Simulation summary

When Cu_Co in Ca₂CoC₂N₂ (space group C2/c, no. 15) (1 out of 4) is calculated with DFT (LDA) (remark: doubtful: it includes the strain energy of another functional's geometry), the energy of substitution is 1.82 eV.

When C_N in Al₃NP₂ (space group Imm2, no. 44) (1 out of 9) is calculated with OFR2 (remark: doubtful: it includes the strain energy of another functional's geometry), the energy of substitution is 2.85 eV.

We ran r2SCAN+rVV10 on Fe_Al (next to 3 C) in Al₆C₃N₂ (space group R3̄m, no. 166) (1 out of 24) (remark: doubtful) and found that its energy of substitution is 2.23 eV.

We ran DFT-PBEsol on W substituting for Na (6-fold site) in Na2AuSn3 (space group P63/mmc) (1 in 8) (remark: doubtful) and found that its energy of substitution is 4.49 eV.